Simulation summary

DFT-HSE06 run on minium (Pb3O4), point defect As_Pb (6-fold site), 1/12 substitution finished: calculated max. energy gap near EF = 1.087 eV, calculated energy gap between occupied and unoccupied states = 0.000 eV; vs lab value: undoped Pb3O4 (red lead, P42/mbc): band gap = 2.25 eV
DFT-HSE06 run on CaWO4 (space group No. 13), point defect Ar_i^{0}, 24-atom host supercell, chemical potentials taken from the elemental phases finished: E_f = 5.33 eV
DFT-HSE06 run on Mg6Pd2Zn (space group P-3m1) finished: mean density of states in a window of roughly ±0.2 eV centred on EF = 0.230 states/eV per atom
DFT-PBEsol run on Hf2PdCu (110) surface (space group No. 123), d_slab = 6.9 Å finished: surface energy γ = 1.90 J m⁻²